First-principles data

formula; system; theory; In IAO atomic charge [e]; mean intrinsic atomic orbital charge per benzotriazole ligand [e]; mean q_IAO per H₂O ligand [e]; charge of the most positive hydrogen atom in the intrinsic atomic orbital basis [e]
[In(C6H5N3)2(H2O)4]³⁺ in aqueous solution; "octahedral, singlet, ligand bound by 2 ring N, protonated at ring N ×2; ligand, in any protonation state: benzotriazole"; ωB97M-V/SMD//B3LYP-D4 with no outer waters; 1.61; 0.31; 0.19; 0.447